DFT results

Task: estimate the r²SCAN+rVV10 result for MgCs2Br3Cl (space group Immm, #71).
Answer: Vzz(Cs) 0.46 ×10²¹ V/m², asymmetry parameter of the electric field gradient at Cs 0.41, Cs quadrupolar coupling magnitude 0.038 MHz, highest nuclear quadrupole resonance frequency of cesium 0.008 MHz, Vzz(Mg) -0.47 ×10²¹ V/m² and asymmetry parameter of the electric field gradient at Mg 0.86

Task: estimate the r²SCAN + SOC result for RbLuMnTe3 (space group Cmcm).
Answer: anisotropy constant K 0.17 MJ/m³ and magnetocrystalline anisotropy energy 0.21 meV per magnetic atom

Task: estimate the hybrid DFT (HSE06) result for HgNa6Cl8 (space group Fm-3m, #225).
Answer: calculated minimum direct energy gap 4.00 eV, calculated energy gap including spin-orbit interaction 3.97 eV and calculated spin-orbit-corrected direct band-gap energy 3.97 eV

Task: estimate the hybrid DFT (HSE06) result for C10H12ClCuNO4 (space group P-1).
Answer: calculated minimum direct energy gap 4.19 eV

Task: estimate the DFT (r2SCAN) result for In2Pt9Sc (space group P4/mmm, #123).
Answer: mean atomic volume 16.0 Å³/atom

Q: What does DFT (r2SCAN) give for Au10Pt2La (space group Fmmm, #69)?
A: The Fermi-level density of states g(EF) in the presence of SOC is 0.36 per eV per atom.

Task: estimate the DFT (r2SCAN) result for Ti4CO (space group I4_1md, #109).
Answer: mean atoms-in-molecules (AIM) charge on Ti 0.98 e, mean atoms-in-molecules (AIM) charge on C -2.40 e and mean atoms-in-molecules (AIM) charge on O -1.53 e

Task: estimate the DFT (r2SCAN) result for La5YMg2 (space group I4/mmm).
Answer: free-carrier plasma energy without interband screening 3.13 eV, minimum unscreened plasma energy over polarizations 2.98 eV, energy of the lowest-lying plasmon 10.25 eV, plasmonic figure of merit −ε′/ε″ at 633 nm 0.57, absorptance averaged over the solar spectrum in the opaque limit 32 % and fraction of daylight transmitted by a 10-nm-thick film 23 %

Q: What does r²SCAN+rVV10 give for ZrPr3Rb3S8 (space group R-3m, #166)?
A: The VB1–VB2 splitting is 0.00 eV.

Q: What does DFT (r2SCAN) give for BiIn6Mg2 (space group C2/m, #12)?
A: The absorptive part of the interband relative permittivity at 0.5 eV is 218, the absorptive part of the interband relative permittivity at 0.75 eV is 123, the absorptive part of the interband relative permittivity at 1 eV is 79, the absorptive part of the interband relative permittivity at 1.25 eV is 55, the absorptive part of the interband relative permittivity at 1.5 eV is 44 and the absorptive part of the interband relative permittivity at 2 eV is 20.

Q: What does DFT (r2SCAN) give for La3Pt2Zn4 (space group C2/m)?
A: The zinc 3d occupation number per atom is 9.9 and the mean energy of the filled zinc 3d states measured from the Fermi level is -7.46 eV.

Task: estimate the DFT (r2SCAN) result for Mg2IrCu (space group P4/mmm).
Answer: optical dielectric constant (real part, 633 nm) -14 and ε2 at 633 nm 19